First-principles data

Task: estimate the RPBE//r2SCAN+rVV10 result for the reaction O-WF5* + AlHMe2 → O-WHF4* + AlMe2F (ligand swap with a co-reactant; following O-H* + WF6 → O-WF5* + HF; the grafted W is bonded to one O of the surface) on α-cristobalite SiO2(101) with 4.9 single silanols per nm² (1.63 nm² cell) (remark: not checked against measurements).
Answer: adsorption energy prior to reaction, negative for binding -0.51 eV, E(separated products) − E(separated reactants) -0.30 eV, reaction energy for the lowest-energy site found, between separated reactants and separated products 0.14 eV, energy of reaction from isolated reactants to adsorbed products, before any product desorbs -0.72 eV and energy cost of desorbing the gaseous product from the surface 0.42 eV

Task: estimate the HSE06-D3(BJ)//r2SCAN+rVV10 with a ωB97M-V cluster correction result for the reaction Si2H6(g) → Si2H5* + H* (dissociative adsorption) at the two atoms of one dimer (bare Si and bare Si) on Br/Si(001)-(2×1), Br-covered everywhere but the reaction site (periodic surface cell, 2.36 nm²) (remark: not checked against measurements).
Answer: adsorption energy prior to reaction, negative for binding -0.73 eV and E_rxn (product vs. separated reactants) -2.51 eV